Calculated properties

## *MoO2Cl2 → *MoOCl2 + *O over Mo(110)
harmonic transition-state theory on r²SCAN+rVV10//rev-vdW-DF2 results
remark: the same calculation in rev-vdW-DF2 missed its lab check on barriers; the saddle has no imaginary mode on a rigid slab; it probably has a faster way to split; further bonds break past the saddle
log10 of the forward rate constant in s⁻¹ (200 °C): 8.9
log10 of the forward rate constant in s⁻¹ (300 °C): 9.6
log10 of the forward rate constant in s⁻¹ (400 °C): 10.1
log10 of the backward rate constant in s⁻¹ (300 °C, per site at unit coverages): 6.7
log10 of the reaction probability per collision from the gas (300 °C): 0.0

## ring cleavage of surface-bound cyclo[C(CHC)CCCHCH] to give the open-chain species CCHCHC(C)CHC* on Ru(0001)
harmonic transition-state theory on rev-vdW-DF2 results
remark: this method missed its lab check on barriers
log10 of the forward rate constant in s⁻¹ (200 °C): 9.7
log10 of the forward rate constant in s⁻¹ (300 °C): 10.5
log10 of the forward rate constant in s⁻¹ (400 °C): 11.1
log10 of the backward rate constant in s⁻¹ (300 °C): 2.2